Simulation summary

Formula	Space group	System	Functional	Remark	Total magnetic moment per atom [μ_B/atom]
orthorhombic Mg$_2$BiVO$_6$	Cmcm	-	PBE+U	-	0.00
orthorhombic Ca$_3$Mn$_2$O$_7$	Cmc2$_1$	under uniaxial strain of +1.5% in the [001] direction	DFT-LDA	-	0.50
ZrVSe$_2$Te$_2$	-	free-standing 2D crystal	DFT (PBE)	doubtful	0.22
β-MnNi	-	with the lattice vectors of MnZn	r2SCAN meta-GGA	-	2.46
hexagonal Co$_5$Cu$_3$	P$\bar{6}$m2	+2.4% equibiaxial strain in (0001), other strain components zero	AM05	-	1.06
orthorhombic Eu$_2$Pt$_3$Si$_5$	Ibam	-	PBE+U	-	0.00
double perovskite LiLa$_2$RuO$_6$	-	-2.25% biaxial strain parallel to (010)	PW91	-	0.30
Ba2LaRu3O9	P-3m1	-	DFT-LDA	-	0.09